Calculations on the Cl interstitial in hexagonal BN with r2SCAN+rVV10 (remark: the spin is unsure; a lower state may be missing) yield a number of unpaired spins in charge state +1 of 0.0, a number of unpaired spins in charge state 0 of 1, a number of unpaired spins in charge state -1 of 0.0 and a m_loc(Cl), q = 0, PAW-sphere projection of 0.36 μB.